Calculated properties

[rVV10] PtGe4STe4 (Cm): average nearest-neighbor distance at the 3-coordinate Pt site = 2.574 angstrom